Crystal; Theory; Remark; Result
interface of InP0.4375As0.5625 with Cd0.5625Mg0.4375S0.0625Se0.9375, strained to InP (110); HSE06 with spin–orbit coupling; this method failed a lab check: barrier for electrons; electron barrier from the first layer into the second 0.336 eV
body-centered cubic V(100)/orthorhombic In4Se3(010); r2SCAN+rVV10; this method failed a lab check: work of separation; work of separation 2.33 J/m²
film of YSb on InAs(001); r2SCAN meta-GGA; -; interface energy -0.04 J/m²
film of Pd3P on InGaP2(001); r2SCAN meta-GGA; -; interface energy 0.66 J/m²
interface between Rh(001) and delafossite-structured PdCoO2(01−12); r2SCAN+rVV10; -; "work of separation 2.87 J/m²; work of adhesion (at most twice the metal's surface energy) 2.87 J/m²; contact angle 94 degrees; spacing 1.76 Å"
interface of β-Al0.5In0.25Ga1.25O3 with β-AlGa0.5In0.5O3, strained to β-AlGa0.5In0.5O3 (001); a dielectric-dependent hybrid with spin–orbit coupling; this method failed a lab check: barrier for holes; hole barrier from the first layer into the second 0.128 eV
interface between RuAl(110) and rock salt-structured KCl(110); r2SCAN+rVV10 with HSE06 band edges; -; electron barrier 2.40 eV
I-42d CaGeN2(110) on R-3c Al2O3(11-23); r2SCAN+rVV10; -; "work of separation 2.01 J/m²; shortest distance across 1.81 Å; interface dipole -0.74 eV"
tetragonal Si3Ge(112) [diamond structure (110)]/orthorhombic ZnAs(010); r2SCAN+rVV10; -; "work of separation 1.97 J/m²; shortest distance across 2.34 Å; interface dipole 0.48 eV"
tetragonal CuInS2(101)/rhombohedral MoS2(0001); r2SCAN+rVV10; -; "work of separation 0.26 J/m²; shortest distance across 2.29 Å; interface dipole 0.20 eV"
CaSn0.25Ti0.75O3/AgTa0.25Nb0.75O3 on SrTiO3(001); a dielectric-dependent hybrid with spin–orbit coupling; this method failed a lab check: barrier for electrons; electron barrier from the first layer into the second -0.729 eV
hexagonal TaB2(0001)/tetragonal MoO2(101); r2SCAN+rVV10; -; "work of separation 3.88 J/m²; shortest distance across 1.97 Å"
Si0.375Ge0.625/Ge on Si0.125Ge0.875(001); HSE06 with spin–orbit coupling; -; "electron barrier from the first layer into the second 0.193 eV; hole barrier from the first layer into the second -0.282 eV; computed first layer's gap 0.796 eV; computed second layer's gap 0.707 eV"
trigonal Ti2O(0001)/rhombohedral RbLaS2(0001); r2SCAN+rVV10; this method failed a lab check: work of separation; work of separation 0.40 J/m²
film of WSi2 on F-terminated diamond(001); r2SCAN meta-GGA; -; interface energy -1.51 J/m²
pyroxene-type BiGaO3(001)/orthorhombic BaSiN2(010) junction; r2SCAN+rVV10 with HSE06 band edges; -; "valence offset (film less substrate) -2.70 eV; conduction offset (film less substrate) -3.90 eV"